Within r2SCAN+U, the (001) surface of NiPdCl4 (P2/m) is found to have an IP of 6.74 eV.

Ca1 Mg2 P2 (01-11) (P-3m1, No. 164) was studied in DFT (r2SCAN), where its IP equals 4.00 eV.

Al2 Be3 C3 (0001) (R-3m, No. 166) was studied in DFT (r2SCAN), where its IP equals 3.56 eV.

Within DFT (r2SCAN), As3 La1 Li6 (0001) (R-3m, No. 166) is found to have an IP of 3.12 eV.

Within DFT (r2SCAN), B2 O7 Ti2 (11-1) (C2/m, No. 12) is found to have an IP of 7.31 eV.